First-principles data

Task: estimate the r²SCAN+rVV10//rev-vdW-DF2 result for CH2C(ads) → CHC(ads) + H(ads) on Si-terminated IrSi(011) (axes b < a < c) (remark: the same calculation in rev-vdW-DF2 missed its lab check).
Answer: activation energy from the adsorbed reactant 1.23 eV

Q: What does DFT (r2SCAN) give for the C_i-H_i defect pair in Cu (Fm-3m) (108-site cell, pair separation 5.08 Å, no common host neighbours, C with 6 and H with 6 Cu neighbours)?
A: The excess relaxation volume of the pair over the two separated defects combined is 0.0 Å3, the max. displacement of a matrix atom is 0.12 Å, the net Bader charge of carbon is -0.93 e, the d_min(C-Cu) is 1.91 Å, the net Bader charge of hydrogen is -0.28 e and the d_min(H-Cu) is 1.81 Å.

Q: What does transition-state theory on rev-vdW-DF2//r²SCAN+rVV10 give for the etch step (*O)3SiF + H2O(g) → (*O)2SiF(OH) + *OH (H2O breaking the Si-O back bond) on α-cristobalite SiO2(101) surface with a coverage of 4.9 F/nm² (1.63 nm² surface cell) (remark: r2SCAN+rVV10 missed its lab check on barriers)?
A: The log₁₀[r(1 Torr, 25 °C)/s⁻¹] for reaction from the gas phase (r per free site) is -12.9, the log₁₀[r(1 Torr, 250 °C)/s⁻¹] for reaction from the gas phase (r per free site) is -6.5, the log₁₀[r(1 Torr, 600 °C)/s⁻¹] for reaction from the gas phase (r per free site) is -2.9, the log10 of the rate constant in s⁻¹ for reaction from the adsorbed state at 25 °C is -7.4 and the log10 of the rate constant in s⁻¹ for reaction from the adsorbed state at 250 °C is 0.5.

Task: estimate the RPBE//rev-vdW-DF2 result for the reaction Cu(acac)2* → Cu(CH3C(O)CHC(CH2)O)(acac)* + H* on Al-terminated θ-CuAl2(001) (acac: acetylacetonate) (remark: this method puts whole depositions too far uphill; a bond is so stretched that an adsorbate may be little more than its pieces; the surface itself rearranges).
Answer: energy change of the surface reaction, each species adsorbed on its own -0.52 eV

Q: What does a mean-field microkinetic model on RPBE//rev-vdW-DF2 (worse than guessing on published processes) give for thermal ALD of Rh on Rh(111) from Rh(C2H4)2(acac), then SiH4 (doses: 10 Pa for 2 s then 100 Pa for 10 s, with 5 s purges, acac: acetylacetonate) (remark: this model missed its lab check; the model has no sink for the precursor's carbon, so any that stays limits growth; saturation is unsure, as dense layers rebuild the surface; no growth of Rh, with solid Rh3Si4 favoured; that may be false, as this functional puts deposition too far uphill)?
A: The net Rh deposition per ALD cycle at 100 °C is 0.00 atoms/nm².

Task: estimate the harmonic transition-state theory on r²SCAN+rVV10//rev-vdW-DF2 result for the SiH2CH3_ads → SiHCH3_ads + H_ads step on the Ru/Si-terminated surface of CsCl-type RuSi(110) (remark: the same calculation in rev-vdW-DF2 missed its lab check on barriers).
Answer: log10(k_f/s⁻¹) at 200 °C 8.5, log10(k_f/s⁻¹) at 300 °C 9.4, log10(k_f/s⁻¹) at 400 °C 10.0 and common logarithm of the rate constant of the back reaction in s⁻¹ per site, at 300 °C and unit coverages 10.1

Task: estimate the ωB97M-V/SMD//B3LYP-D4 result for the aqueous cleavage of the Ga-O bond of Ga(OH)2(H2O)-OIn(OH)2(H2O) (a cluster model of an oxide of In, Ga, Zn or Sn, such as IGZO or ITO) by HF2⁻ (3 additional explicit waters, etchant concentration 1 mol/L, via initial coordination of the entering group to the metal) (remark: this method missed its lab check; rough, as its top isn't a saddle; the metal has fewer neighbors than in many solids, so may react far more easily than its film; the metal may hold too few waters; ωB97M-V's barriers on metals are below measured ones; forms with a further bridge, which can be much lower, were left out).
Answer: Gibbs energy of activation at 25 °C taken as the largest increase from the reactants or any preceding minimum 20.1 kJ/mol and base-10 logarithm of the per-bond Eyring rate in s⁻¹ at 25 °C and an etchant concentration of 1 mol L⁻¹ 9.3

Q: What does rev-vdW-DF2//r²SCAN+rVV10 give for the reaction AsH3 → AsH2* + H* on buckled-dimer p(2×2) phase of the clean (100) face of silicon (1.18 nm² supercell) (remark: not checked against measurements)?
A: The energy of the adsorbed products relative to the separated reactants is -1.98 eV.